Computed values

* monoclinic In2Al4AsPSb4 (space group No. 8): DFT-PBEsol compression modulus 54 GPa